## palladium telluride PdTe in P4$_2$/mmc
Boltzmann equation in r2SCAN results
relative coherence contribution to the lattice thermal conductivity at room temperature (BTE, r2SCAN): 0.86 %
average relative linewidth ⟨Γ/ω⟩ at room temperature from the r2SCAN phonon Boltzmann equation: 1.09 %

## cobalt platinum oxide CoPt$_3$O$_6$ in Cmmm, transition: Néel
HSE06 fit to orders results
MFA antiferromagnetic ordering temperature T_N by total-energy mapping with the HSE06 hybrid functional: 6 K
HSE06 Weiss constant from a fit to ordered spin states: -3 K
magnon band width W$_{mag}$ (HSE06 fit to spin configurations): 1 meV
magnon velocity from HSE06 energy mapping: 0.6 km s⁻¹

## HfAu in P4/mmm
r²SCAN results
G-modulus: 26 GPa
elastic modulus: 74 GPa

## calcium aluminum chromium oxide Ca$_2$AlCrO$_5$ in Ima2
r2SCAN+U results
calculated VBM–CBM gap: 2.6 eV

## hafnium niobium carbide HfNb$_2$C$_2$ in Immm
r²SCAN results
enthalpy of formation: -0.7 eV per atom

## AlS in R-3m
HSE06+D3 results
cell volume per atom: 21 Å³/atom

## BaSe2S in P-421m
HSE06 results
calculated direct gap E$_g$^dir: 2.02 eV

## titanium nitride Ti$_6$N in P$\bar{3}$1m, (11$\bar{2}$1) face
r²SCAN results
specific surface energy: 2.3 J/m2

## chalcopyrite MgGeAs$_2$
DD-RSH-CAM with spin-orbit coupling results
calculated VBM–CBM gap: 1.6 eV

## BiPtTe in P213
r2SCAN+rVV10 results
G-modulus: 39 GPa
elastic modulus: 104 GPa

## GaCuSr$_2$O$_3$S in P4/nmm
derived from AMSET without the carriers' screening of phonons (r2SCAN's bands fitted to HSE06's, with spin-orbit coupling), and from the phonons' Boltzmann equation (r2SCAN+rVV10) results
maximum p-type thermoelectric figure of merit at 600 K (κ$_L$ scaled from 300 K): 0.105

## double perovskite Ba2MnWO6 in Fm-3m
r²SCAN results
enthalpy of formation: -2.8 eV per atom